When solid Hf(C6H6NO)2(OtBu)2 (C6H6NO has SMILES [O-]Cc1ccccn1) (molecular crystal, sp. gr. P21/c, Z(primitive) = 8, assumed isotypic with the Ti analogue) is calculated with rev-vdW-DF2, the mean Hf-O bond length is 2.002 Å, the mean Hf-N bond length is 2.374 Å, the shortest intermolecular O-H contact is 2.24 Å, the shortest intermolecular C-H contact is 2.53 Å, the shortest intermolecular H-H contact is 2.04 Å and the shortest intermolecular Hf-C contact is 4.29 Å.